Simulation summary

Ca6ZrO8 (Fm-3m); r2SCAN; mean phonon frequency (Ca): 233 cm-1; mean phonon frequency (Zr): 236 cm-1; mean phonon frequency (O): 377 cm-1
Rb3ScCl6 (Fm-3m), mobile electrons; HSE06 + SOC; highest power factor over relaxation time (300 K): 20 ×10¹⁰ W/(m K² s); highest power factor over relaxation time (600 K): 22 ×10¹⁰ W/(m K² s); highest power factor over relaxation time (900 K): 20 ×10¹⁰ W/(m K² s)
Li2B6O9F2 (Cc); r2SCAN; static dielectric constant: 4.7
Sc5Sn3 (P6_3/mcm); r2SCAN; rms displacement along one axis at 0 K (Sc): 0.048 Å; rms displacement along one axis at 0 K (Sn): 0.037 Å
CaNiF5 (C2/c); r2SCAN+U (remark: without LO-TO splitting); highest zone-center phonon: 661 cm-1
CuCd2GaTe4 (I-42m); r2SCAN and r2SCAN+rVV10; electronic permittivity: 9.47; ionic permittivity: 2.58; refractive index: 3.08; birefringence: 0.032; reflectance below the gap: 0.260; electronic polarisability: 43.1 Å³ per formula unit
Zr3Cu4Si2 (P-62m); r2SCAN; resistivity rise at 300 K: 0.37 % per K; resistivity at 77 K: 10 μΩ cm; resistivity of 8nm wire along best of three axes at 300 K: 92 μΩ cm; current weighted mean free path at 300 K: 4.9 nm; Drude lifetime at 300 K: 14 fs; electronic thermal conductivity by Wiedemann Franz at 300 K: 9.7 W/(m K)
monoclinic ZrO2, O 1s, reference: IrO2, in space group 136; r2SCAN; binding energy from the valence band top: 527.89 eV; binding energy shift: -2.11 eV; initial state part of the shift: -3.60 eV; screening part of the shift: 1.48 eV
Sc2Se3 (R-3); r2SCAN; rms displacement at 298 K (Sc, c): 0.095 Å; rms displacement at 298 K (Sc, perpendicular to c): 0.093 Å; rms displacement at 298 K (Se, c): 0.093 Å; rms displacement at 298 K (Se, perpendicular to c): 0.090 Å
Ca2Bi (I4/mmm), mobile electrons; HSE06 + SOC; Seebeck coefficient at 300 K (doping 1e+18 per cm³): -510 μV/K; Seebeck coefficient at 300 K (doping 1e+19 per cm³): -313 μV/K; Seebeck coefficient at 300 K (doping 1e+20 per cm³): -129 μV/K; Seebeck coefficient at 300 K (doping 1e+21 per cm³): -30 μV/K
GaSnON (Pca2_1), at 300 K; r2SCAN+rVV10; lattice thermal conductivity within one 100 nm grain (a): 9.8 W/(m K); lattice thermal conductivity within one 100 nm grain (b): 0.95 W/(m K); lattice thermal conductivity within one 100 nm grain (c): 12 W/(m K)
FeGa2S4 (I-42m), at 600 K; r2SCAN; cubic forces at classical thermal displacements percent of harmonic: 26; four phonon percent of heat carrying phonons scattering: 13; tunnelling percent of conductivity: 2
MgCu4In (F-43m); r2SCAN; root mean square Fermi speed: 0.77 ×10⁶ m/s; coupling weighted logarithmic mean phonon energy: 14 meV; coupling weighted root mean square phonon energy: 17 meV; lambda times mean square phonon energy: 110 meV²; phonon energy below which half of lambda lies: 13 meV; highest phonon energy: 38 meV
LaYO2(CN2) (P3m1); r2SCAN; isochoric specific heat at 298 K: 0.433 J/(g K)
SiAsTe3 (R-3); HSE06 + SOC; undoped Seebeck coefficient with scattering by density of states (600 K): -696 μV/K; undoped Seebeck coefficient with scattering by density of states (900 K): -419 μV/K
Ge (P43212), holes; r2SCAN + SOC (remark: The undoped crystal's own electrons and holes change the coefficient by 10 μV/K or more up to 10¹⁸ per cm³ at 600 K and up to 10¹⁹ at 900 K, and the second set's often at heavier doping and lower temperature too. Those values hang on the gap, and on giving electrons and holes the same relaxation time. r2SCAN usually makes a gap too narrow. HSE06 gives these bands a gap of 0.93 eV); highest power factor over relaxation time (300 K): 21 ×10¹⁰ W/(m K² s); highest power factor over relaxation time (600 K): 56 ×10¹⁰ W/(m K² s); highest power factor over relaxation time (900 K): 86 ×10¹⁰ W/(m K² s)